DFT results

## SrTaSO7 (space group P1)
r2SCAN meta-GGA results
ΔEf: -2.49 eV/atom

## triclinic SrPbLa2Ni2Ru2O12 (space group P-1)
r2SCAN meta-GGA results
ΔEf: -2.09 eV/atom

## orthorhombic NdCo2In (space group Pmma)
r2SCAN meta-GGA results
ΔEf: -0.24 eV/atom

## tetragonal ScPtAl2 (space group P4/mmm)
r2SCAN meta-GGA results
ΔEf: -0.75 eV/atom

## rhombohedral Ta4N (space group R-3m)
r2SCAN meta-GGA results
ΔEf: -0.34 eV/atom

## CuAu5Se3 (space group C2/m)
r2SCAN+rVV10 results
ΔEf: -0.05 eV/atom

## rhombohedral HgAuTe2 (space group R-3m)
r2SCAN+rVV10 results
ΔEf: -0.05 eV/atom

## cubic La5Ru3In2 (space group I213)
r2SCAN meta-GGA results
ΔEf: -0.46 eV/atom

## monoclinic Tl2HgCd3Te5 (space group Cm)
r2SCAN+rVV10 results
ΔEf: -0.38 eV/atom

## cubic potassium hexaboride (space group Pm-3m), no spin
r2SCAN meta-GGA results
ΔEf: -0.08 eV/atom

## monoclinic HfZrSnO6 (space group P21/c)
r2SCAN+rVV10 results
ΔEf: -3.19 eV/atom

## triclinic Sc4CS5 (space group P-1)
r2SCAN meta-GGA results
ΔEf: -1.89 eV/atom

## triclinic Ga3Nb3Sb5O17 (space group P-1), no spin
r2SCAN+rVV10 results
ΔEf: -2.06 eV/atom

## BaYGe2 (space group P21/c)
r2SCAN meta-GGA results
ΔEf: -0.80 eV/atom

## orthorhombic palladium(II) disulfate (space group Cmcm)
vdW-DF-cx results
ΔEf: -1.04 eV/atom

## MgMnScO4 (space group Cm)
r2SCAN+U results
ΔEf: -2.95 eV/atom